First-principles data

[LAK on r2SCAN geometries] non-crystalline In–Ga–Zn oxide with [In]:[Ga]:[Zn] = 1:4:1, O atom (neighbours Ga at 1.85 Å (which has 4 O), Ga at 1.88 Å (4 O), Ga at 1.89 Å (4 O); 2.5 Å from the defect) at an O vacancy holding one H (charge +1; as H on metal; the missing O was bonded to 3 Ga; nearest metals Ga at 1.8 Å, Ga at 2.0 Å, Ga at 2.5 Å, Ga at 3.4 Å and In at 3.6 Å) (remark: such values missed their lab check; a learned potential made the glass): NQCC C_Q for ¹⁷O = 5.02 MHz, asymmetry parameter η of the electric field gradient tensor = 0.29